First-principles data

Crystal, Symmetry, System, Theory, Result
Ba3Zn2Sn2, C2/m, "Sr substituting for Ba (8-fold site), 1 in 12", hybrid DFT (HSE06), electronic DOS in a window of about ±0.4 eV centered on the Fermi energy 0.465 states/eV per atom
trigonal Pt2AuTe3, No. 164, -, PET-MAD-S 1.6 (machine-learned potential), E_form -0.28 eV/atom